crystal; symmetry; case; theory; remark; result
SrAu3; R-3m; -; r²SCAN; -; "resistivity times mean free path, ρλ (in the basal plane) 15.21 10⁻¹⁶ Ω m²; resistivity times mean free path, ρλ (along c) 47.05 10⁻¹⁶ Ω m²"
SrCr2Sb2; P-3m1, #164; -; GGA-PBEsol; -; "elastic constant C13 34.03 GPa; elastic constant C33 73.94 GPa; elastic constant C44 25.71 GPa; largest spin moment on one atom 3.676 μB; Poisson's ratio (Hill average) 0.313; longitudinal speed of sound in a polycrystal 3.804 km/s"
BeMgSn2P4; I-42m, #121; lattice parameters set to BeMgSn2As4 values; rVV10; -; lowest optical phonon at the zone centre (negative if imaginary) 87.93 cm⁻¹
ordered TiSi0.5Ge0.5; Pmmm, #47; -; HSE; without LO-TO splitting; highest zone-center phonon frequency 384 cm⁻¹